Calculated properties

Si<sub>2</sub>CO<sub>6</sub> (space group C2), biaxial ε<sub>∥</sub> = +1.5%, (001) plane; HSE06; calculated smallest valence-to-conduction band gap at the same k-point 8.215 eV